Computed values

Compound & Symmetry & Case & Functional & Remark & Result \\
\hline
InGaZnO4 (amorphous, low density, 4.75 g/cm³) & - & O atom (of a hydroxyl; neighbours Ga at 2.07 Å (which has 5 O), Zn at 2.15 Å (4 O), In at 2.46 Å (5 O); H at 0.970 Å; 0.97 Å from the defect) at interstitial H (charge -1; as a hydroxyl; nearest metals Ga at 2.4 Å, Zn at 2.6 Å, In at 2.8 Å, Zn at 3.3 Å and Zn at 3.4 Å) & DFT (r2SCAN) & such values missed their lab check; a learned potential made the glass; metals trap two of the electrons, and in HSE06 such forms are almost never as stable as charge +1; includes a lasting rearrangement of the glass & quadrupole coupling C_Q of ¹⁷O -5.69 MHz; field-gradient asymmetry η 0.57 \\
Al3Hf & I4/mmm & Hf self-interstitial, Strukturbericht D0_22, non-split, open-site interstitial, lowest E_f of those found & DFT (r2SCAN) & - & relaxation volume (108-site supercell) 29.5 Å³ \\